cubic AuCu3O2 (I4132, no. 214), temperature: 600, bands: hse06, carriers: electrons, doping: 19 by r2SCAN's bands fitted to HSE06's (with spin-orbit coupling) → bandgap of the input band structure (HSE06 with SOC) 1.54 eV
trigonal Hf3Te2Se4 (P31m, no. 157), temperature: 300, carriers: electrons, doping: 19 by phonons at Γ and the response to a field (r2SCAN+rVV10) → zero-frequency dielectric constant ε(0) given to AMSET 34.0, effective PO phonon energy ħω_PO 23 meV
monoclinic PdB5P7O26 (P2, no. 3), temperature: 300 by hybrid DFT (HSE06) → largest eigenvalue of the κ_l tensor at 300 K (HSE06 + BTE) 16.30 W m⁻¹ K⁻¹, average lattice thermal conductivity without isotope scattering at 300 K from the Boltzmann transport equation using HSE06 12.03 W m⁻¹ K⁻¹, τ_4ph⁻¹/τ_tot⁻¹ for heat-carrying phonons at T = 300 K (HSE06, Boltzmann equation) 14.6 %, phonon mean-free-path at a normalised accumulated thermal conductivity of 0.5 at 300 K (Peierls–Boltzmann equation, HSE06) 23.9 nm, 300 K lattice thermal conductivity (LTC) along a from the Peierls–Boltzmann equation using HSE06 16.30 W m⁻¹ K⁻¹, lattice contribution to the thermal conductivity along b at 300 K (Boltzmann transport, HSE06 hybrid functional) 4.40 W m⁻¹ K⁻¹
rhombohedral CdPbTeSe (R3m, no. 160) by HSE06+D3 → E_form -0.50 eV/atom
Li2Ca2N (R-3m) by r2SCAN+rVV10 → shear modulus μ 12 GPa, elastic modulus 30 GPa
tetragonal ZrHfO4 (I-4m2, no. 119), temperature: 300, grain: 20 by Boltzmann equation in the hybrid HSE06 → average lattice thermal conductivity at 300 K from the Boltzmann transport equation (HSE06) 15.96 W m⁻¹ K⁻¹, LTC in the most thermally resistive direction at 300 K from the phonon Boltzmann equation at the HSE06 level 8.22 W m⁻¹ K⁻¹, κ_L,max/κ_L,min at 300 K (HSE06, BTE) 2.41, HSE06-BTE average phonon linewidth normalized by frequency at 300 K 1.60 %, wave-like tunneling fraction of κ_L at 300 K from the Boltzmann transport equation with HSE06 2.00 %, average lattice thermal conductivity at 300 K for a grain size of 20 nm (HSE06) 6.4 W m⁻¹ K⁻¹
orthorhombic Al3ZnGeN5 (P2221, no. 17) by DFT (r2SCAN) → static dielectric constant ε_0 8.7
orthorhombic ZnSiO3 (Pbca, no. 61) by hybrid DFT (HSE06) → calculated band-gap energy 5.54 eV